When the recoil ejection of H from the surface of initially bare Si(100), with buckled dimers (p(2×2)), then modified (added HCl: 0.8 per nm²) (kick along the outward normal to the H atom, which has 1 H-Si bond to the surface and lies 0.49 Å below the highest atom, 1.18 nm² cell at 0 K, one trajectory after a recoil of 3.683 eV) is calculated with r2SCAN molecular dynamics, the normal kinetic energy of the H atom at 2.14 fs is 2.58 eV, the normal kinetic energy of the H atom at 4.97 fs is 1.16 eV, the normal kinetic energy of the H atom at 9.22 fs is 0.50 eV and the normal kinetic energy of the H atom at 15.28 fs is 0.25 eV.